First-principles data

crystal & case & functional & remark & result \\
\hline
amorphous In-Ga-Zn oxide (In:Ga:Zn = 1:3:2) & Ga atom (bonded to 4 O and 1 H; to 4 O without the defect; 1.96 Å from the defect) at an O vacancy holding one H (charge -1; as H on metal; the missing O was bonded to 2 Ga and 1 Zn; nearest metals Zn at 1.9 Å, Ga at 2.0 Å, Ga at 2.7 Å, Ga at 3.2 Å and In at 3.4 Å) & LAK on r2SCAN geometries & such values missed their lab check; a learned potential made the glass; metals trap two of the electrons, and in HSE06 such forms are almost never as stable as charge +1 & ⁷¹Ga C_Q -18.8 MHz \\
low-density amorphous structure of InGaZnO₄ at 5.24 grams per cubic centimetre & Ga atom (neighbours O at 1.82, 1.83 and 1.86 Å; H at 1.62 Å; nearest metal Ga at 3.06 Å; 1.62 Å from the defect) at an O vacancy holding two H (charge +2; as one H on metal and a hydroxyl; the missing O was bonded to 2 In and 1 Ga; nearest metals Ga at 1.8 Å, In at 2.3 Å, In at 2.4 Å, Ga at 3.2 Å and In at 3.4 Å) & r²SCAN & such values missed their lab check; a learned potential made the glass & ⁷¹Ga C_Q 10.4 MHz; electric field gradient asymmetry parameter 0.80 \\
Ga₂O₃ with an amorphous structure & Ga atom (bonded to 5 O at 1.83 to 2.02 Å), defect-free, quenched sample 2 & r²SCAN & such values missed their lab check; a learned potential made the glass & ⁷¹Ga C_Q -16.5 MHz; electric field gradient asymmetry parameter 0.37 \\
non-crystalline In-Ga oxide of metal composition In:Ga = 1:2 & Ga atom (bonded to 5 O; 3.75 Å from the defect) at an O vacancy (charge +2; the missing O was bonded to 1 In and 2 Ga; nearest metals Ga at 1.7 Å, Ga at 1.9 Å, In at 2.2 Å, In at 3.2 Å and Ga at 3.5 Å) & LAK on r2SCAN geometries & such values missed their lab check; a learned potential made the glass & ⁷¹Ga C_Q 15.0 MHz \\
amorphous oxide with a metal composition of In:Ga:Zn = 2:1:1 & Ga atom (bonded to 6 O at 1.87 to 2.13 Å), defect-free, quenched sample 4 & LAK on r2SCAN geometries & such values missed their lab check; a learned potential made the glass & ⁷¹Ga C_Q -16.2 MHz \\
amorphous oxide with a metal composition of In:Ga:Zn = 4:2:3 & Ga atom (bonded to 4 O; 2.80 Å from the defect) at interstitial H (charge -1; as H on metal; nearest metals In at 1.9 Å, Ga at 2.0 Å, Ga at 2.1 Å, Ga at 2.8 Å and Zn at 3.4 Å) & r²SCAN & such values missed their lab check; a learned potential made the glass; usually not the lowest form at this charge & ⁷¹Ga C_Q 16.3 MHz; electric field gradient asymmetry parameter 0.58 \\
amorphous oxide with a metal composition of In:Ga:Zn = 1:4:1 & Ga atom (bonded to 4 O; 3.80 Å from the defect) at an O vacancy (charge 0; the missing O was bonded to 1 In and 1 Ga; nearest metals Ga at 1.6 Å, In at 1.7 Å, Ga at 2.8 Å, Zn at 3.0 Å and Ga at 3.7 Å) & HSE06 on r2SCAN geometries & such values missed their lab check; a learned potential made the glass & ⁷¹Ga C_Q 15.7 MHz \\
amorphous oxide with a metal composition of In:Ga:Zn = 2:2:1 & Ga atom (bonded to 4 O at 1.85 to 1.89 Å), defect-free, quenched sample 7 & HSE06 on r2SCAN geometries & such values missed their lab check; a learned potential made the glass & ⁷¹Ga C_Q 25.9 MHz \\
amorphous In-Ga oxide (In:Ga = 1:1) & Ga atom (bonded to 4 O; 2.75 Å from the defect) at interstitial H (charge +1; as a hydroxyl; nearest metals In at 2.7 Å, In at 2.7 Å, Ga at 2.8 Å, In at 2.8 Å and In at 2.9 Å) & LAK on r2SCAN geometries & such values missed their lab check; a learned potential made the glass; includes a lasting rearrangement of the glass & ⁷¹Ga C_Q 14.9 MHz \\
non-crystalline In-Ga oxide of metal composition In:Ga = 3:1 & Ga atom (bonded to 4 O at 1.81 to 1.88 Å), defect-free, quenched sample 3 & LAK on r2SCAN geometries & such values missed their lab check; a learned potential made the glass & ⁷¹Ga C_Q 20.1 MHz \\
amorphous oxide with a metal composition of In:Ga:Zn = 2:1:2 & Ga atom (with a share of the trapped electrons; neighbours O at 1.91, 1.96 and 1.99 Å; nearest metal Ga at 2.54 Å; 1.62 Å from the defect) at an O vacancy (charge 0; the missing O was bonded to 1 In and 2 Ga; nearest metals Ga at 1.6 Å, Ga at 1.6 Å, In at 2.7 Å, Ga at 3.2 Å and Zn at 3.3 Å) & LAK on r2SCAN geometries & such values missed their lab check; a learned potential made the glass & ⁷¹Ga C_Q 21.8 MHz; electric field gradient asymmetry parameter 0.80 \\
non-crystalline Ga-Zn oxide of metal composition Ga:Zn = 5:1 & Ga atom (bonded to 5 O; 3.48 Å from the defect) at interstitial H (charge -1; as a hydroxyl; nearest metals Ga at 2.3 Å, Zn at 2.4 Å, Ga at 2.5 Å, Ga at 2.6 Å and Ga at 2.7 Å) & LAK on r2SCAN geometries & such values missed their lab check; a learned potential made the glass; metals trap two of the electrons, and in HSE06 such forms are almost never as stable as charge +1; includes a lasting rearrangement of the glass & ⁷¹Ga C_Q 12.1 MHz \\
amorphous oxide with a metal composition of In:Ga:Zn = 1:1:4 & Ga atom (bonded to 5 O; 3.89 Å from the defect) at an O vacancy holding one H (charge -1; as H on metal; the missing O was bonded to 1 In and 3 Zn; nearest metals Ga at 1.5 Å, In at 1.8 Å, Zn at 2.5 Å, Zn at 2.6 Å and Zn at 3.3 Å) & r²SCAN & such values missed their lab check; a learned potential made the glass; metals trap two of the electrons, and in HSE06 such forms are almost never as stable as charge +1 & ⁷¹Ga C_Q -15.6 MHz; electric field gradient asymmetry parameter 0.24 \\